Computed values

Crystal; Symmetry; System; Functional; Remark; Result
PbBa3SbSe2Br; No. 71; -; PET-OMAD-S (machine-learned potential); -; θ_D from elastic constants 162.7 K
L10 CuAu; -; -1.6% uniaxial strain along [001]; N12; without LO-TO splitting; ω_max(Γ) 200 cm^-1
Al2Ga2P3Sb; No. 5; on the lattice of Ga2Al2As3Sb; r2SCAN; without LO-TO splitting; ω_max(Γ) 383 cm^-1
La4Ag3Zn; P4/mmm; at 8 GPa; r2SCAN; -; "unit-cell parameter a 3.673 Å; cell parameter along the c axis 14.45 Å; density 8.046 g/cc; average nearest-neighbor distance ⟨d_NN⟩ 3.151 Å; smallest first-neighbour distance of lanthanum 3.102 Å; maximum distance from La to its first-shell neighbors 3.697 Å"
AlMo5; Cmmm; -; r2SCAN; without LO-TO splitting; ω_max(Γ) 371 cm^-1
InGa4AsBi4; No. 160; -; HSE06; -; E_form -0.07 eV/atom
InNiRhMg; No. 216; -; MACE-MPA-0 (machine-learned potential); -; "polycrystalline shear modulus in the Voigt-Reuss-Hill approximation 41.93 GPa; isotropic Young's modulus in the Voigt–Reuss–Hill (VRH) scheme 112.5 GPa; elastic tensor component C11 140.0 GPa; elastic tensor component C12 107.0 GPa; elastic tensor component C44 76.82 GPa; Poisson's ratio (Voigt–Reuss–Hill average) 0.341"
TiW2MoSi8; Cmmm; -; r2SCAN; -; mean atomic volume 13.5 Å³ per atom
ZrTi4C4; No. 87; -; r2SCAN+SOC; -; E_form -0.98 eV/atom
Sc2Te3; No. 15; at 6 GPa; r2SCAN; without LO-TO splitting; ω_max(Γ) 280 cm^-1
pyrochlore In2Ge2O7; -; -; PBEsol; without LO-TO splitting; ω_max(Γ) 785 cm^-1
SnPb3S2Te2; No. 156; at 6 GPa; vdW-DF3-opt2; -; mean atomic volume 26.7 Å³ per atom
Zn2CdMg2Se5; No. 160; +1.5% biaxial strain in the (0001) plane, other dimensions held; r2SCAN; -; "energy relative to the unstrained structure 4.393 meV/atom; mean in-plane stress σ_∥ (positive = tensile) 1.794 GPa"
IrZn2Mg; No. 225; -; r2SCAN; -; "electronic density of states near the Fermi level (within about 0.2 eV) 0.352 states/eV per atom; average band velocity magnitude at E_F 8.732 10⁵ m/s; isotropically averaged Drude plasma energy 7.260 eV; direction-averaged ρλ 8.753 10⁻¹⁶ Ω m²"
SrBa2As2; No. 164; -; r2SCAN; without LO-TO splitting; ω_max(Γ) 144 cm^-1
CoZn3N; No. 123; +1% uniaxial strain along [001]; LAK; -; net spin moment 0.20 μ_B/atom